Computed values

Compound	Case	Method	Remark	Bader charge on Ne [e]	Maximum displacement d_max of any glass atom [Å]	Host strain energy [eV]
amorphous-phase GeSe2	one Ne atom, at one cell's bottleneck, in a ring of 11 Ge and 11 Se atoms, centred 2.49 Å from the nearest atom of the undisturbed glass, closest contact Ne to Se 2.75 Å, at the transition state	r²SCAN+rVV10	a learned potential made the glass; the top is approximate, as no saddle converged	-0.05	0.45	0.13